Calculated properties

Compound & Space group & System & Theory & Remark & Result & lab value \\
\hline
Sc$_{2}$In$_{3}$AlN$_{6}$ & Fmmm & [010]–[001] shear strain: +2.25% & PBE & doubtful: the k-points may have missed a band edge, or a crossing of bands & hole mass (harmonic mean over directions) 0.604 m_e & - \\
MgB2ZrO6 & R-3 & - & HSE06@PBE & - & calculated band gap 6.48 eV & - \\
Hf2Ge & I4/mcm & +1.5% biaxial strain in the (100) plane & PBEsol & - & density of states within about 0.2 eV of the Fermi level 0.420 states/eV per atom; energy relative to the unstrained cell 7.518 meV/atom; mean in-plane stress, positive in tension 4.190 GPa & - \\
ZrS$_{2}$ & Fm$\bar{3}$m & - & PBEsol & - & density 4.351 g/cm³; mean distance to the nearest neighbour 2.680 Å; lattice constant a 6.190 Å; mean distance from the S site to its 4 nearest neighbours 2.680 Å & ZrS2 (hexagonal, P-3m1): density = 3.87 g/cm³ \\
ordered CdS$_{0.5}$Se$_{0.5}$ & P6$_{3}$mc & lattice parameters set to Hg$_{2}$SSe values & PBE & - & calculated smallest direct gap 0.574 eV & - \\
CrPCl & - & sheet & WC & - & largest spin moment on one atom 2.343 μB & - \\
NaEuZn$_{2}$ & P4/mmm & - & WC & - & magnetic moment 0.00 μB/atom & - \\
LiBa$_{6}$Sc & P$\bar{6}$m2 & - & PBE & - & density of states within about 0.2 eV of the Fermi level 2.000 states/eV per atom & - \\
Rh2O3(II)-type In$_{2}$O$_{3}$ & - & -3.6% uniaxial deformation along [001] & PBEsol & - & energy relative to the unstrained cell 10.17 meV/atom; uniaxial stress, positive in tension -7.034 GPa & - \\
ZrCo6Ge3Si3 & P-6m2 & +2.4% biaxial strain in the (0001) plane & r2SCAN & - & volume 12.8 Å³/atom & - \\
W2Mo2S7Se & Pm & - & GFN1-xTB (tight binding) & - & bulk modulus 57 GPa & - \\
LiBeP & P4/nmm & +1.5% biaxial strain in the (001) plane, other dimensions held & PBE & - & calculated band gap 1.14 eV & - \\
Li$_{3}$Pb & Fm$\bar{3}$m & - & MACE-MPA-0 (machine-learned potential) & - & lowest optical phonon at the zone centre (negative if imaginary) 178.9 cm⁻¹ & - \\
In$_{2}$GaAs$_{3}$ & P3m1 & - & PBE & - & shear modulus (Hill average) 27.49 GPa; Young's modulus (Hill average) 69.97 GPa; elastic constant C11 91.15 GPa; elastic constant C12 33.12 GPa; elastic constant C13 27.75 GPa; elastic constant C33 102.6 GPa & - \\
Hf$_{2}$Sn$_{3}$O$_{10}$ & R$\bar{3}$m & - & SevenNet-l3i5 (machine-learned potential) & - & formation energy -2.21 eV/atom & - \\
AlGa$_{2}$Sb$_{3}$S$_{9}$ & - & two-dimensional (2D) nanosheet & PBEsol & doubtful & electron affinity 5.02 eV & - \\